Computed values

r²SCAN+U gives tetragonal MnOF (space group P-421m, #113) a net magnetization of 1.33 μB/atom.
r²SCAN+rVV10 gives rhombohedral CrCu4Se5 (space group R3m, #160) (remark: the magnetic order is undecided) a net magnetization of 0.26 μB/atom.
DFT (r2SCAN) predicts that orthorhombic ScY3Si3 (space group Pmc21, #26) (remark: the magnetic order is undecided) has a net magnetization of 0.18 μB/atom.
r²SCAN+rVV10 predicts that monoclinic Cd2AsSe4F (space group P21/m, #11) has a net magnetization of 0.00 μB/atom.
DFT (r2SCAN) gives orthorhombic Ta4TiB6 (space group Cmmm, #65) a net magnetization of 0.00 μB/atom.
DFT (r2SCAN) predicts that SrTaSO7 (space group P-1) has a net magnetization of 0.00 μB/atom.
r²SCAN+rVV10 predicts that monoclinic SbS2F6 (space group P21/c, #14) has a net magnetization of 0.00 μB/atom.
DFT (r2SCAN) gives hexagonal InZn3N3 (space group P63/mmc, #194) a net magnetization of 0.00 μB/atom.
r²SCAN+rVV10 predicts that tetragonal InC2 (space group P42/mmc, #131) has a net magnetization of 0.00 μB/atom.
r²SCAN+rVV10 predicts that monoclinic HfPdBi2Se6 (space group P21, #4) has a net magnetization of 0.00 μB/atom.
DFT (r2SCAN) predicts that tetragonal CuCaSeF (space group P4/nmm, #129) has a net magnetization of 0.00 μB/atom.
DFT (r2SCAN) gives BaLa5Ir3 (space group Pnma) (remark: the magnetic order is undecided) a net magnetization of 0.00 μB/atom.
r²SCAN+rVV10 gives HfSn2O6 (space group P42/mnm) a net magnetization of 0.00 μB/atom.
r²SCAN+rVV10 gives orthorhombic Co2NbAs3 (space group Pmn21, #31) (remark: the magnetic order is undecided) a net magnetization of 0.07 μB/atom.
r²SCANh predicts that monoclinic ScCaRbS3 (space group P21/m, #11) has a net magnetization of 0.00 μB/atom.
r²SCAN+U predicts that orthorhombic Cu2SiO4 (space group Fddd, #70) has a net magnetization of 0.00 μB/atom.